Simulation summary

Ga2CoLa3 (C2/c) was studied in r2SCAN meta-GGA, where its ρλ along the worst axis equals 25.9 ×10⁻¹⁶ Ω m².
Pt2VTi (P4/mmm) was studied in r2SCAN meta-GGA, where its ρλ along the worst axis equals 11.4 ×10⁻¹⁶ Ω m² and its spin polarization P of the electric current equals 9 %.
Hf5TiFe4 (P4/mmm) was studied in r2SCAN meta-GGA, where its ρλ along the worst axis equals 79.8 ×10⁻¹⁶ Ω m² and its spin polarization P of the electric current equals 1 %.
Within r2SCAN meta-GGA, AuRhLa4 (P4/mcc) is found to have a ρλ along the worst axis of 23.6 ×10⁻¹⁶ Ω m².
MnNdSi (P4/nmm) was studied in r2SCAN meta-GGA, where its ρλ along the worst axis equals 270 ×10⁻¹⁶ Ω m².
Ba2NiZn2 (R-3m) was studied in r2SCAN meta-GGA, where its ρλ along the worst axis equals 121 ×10⁻¹⁶ Ω m².
RhBaSi (P4/nmm) was studied in r2SCAN+rVV10, where its ρλ along the worst axis equals 77.1 ×10⁻¹⁶ Ω m².
FeCaSi (Cmme) was studied in r2SCAN+rVV10, where its ρλ along the worst axis equals 985 ×10⁻¹⁶ Ω m².
U2N2Te (I4/mmm) was studied in r2SCAN meta-GGA, where its ρλ along the worst axis equals 169 ×10⁻¹⁶ Ω m² and its spin polarization P of the electric current equals 100 %.
Ag2PtY8 (C2/m) was studied in r2SCAN meta-GGA, where its ρλ along the worst axis equals 69.3 ×10⁻¹⁶ Ω m².
Zr2MgC (R3m) was studied in r2SCAN meta-GGA, where its ρλ along the worst axis equals 64.3 ×10⁻¹⁶ Ω m².
FeMgY2 (P4/mmm) was studied in r2SCAN meta-GGA, where its ρλ along the worst axis equals 27.0 ×10⁻¹⁶ Ω m² and its spin polarization P of the electric current equals 62 %.